DFT (PBEsol) run on Cd5Zn2S6Se (space group R3m, rhombohedral), -2% [0001] uniaxial strain finished: mean electron mass = 0.12 electron masses
non-SCC DFTB+LJ (tight binding) run on MoS3 (space group Pnma) (remark: doubtful) finished: mean electron mass = 2.16 electron masses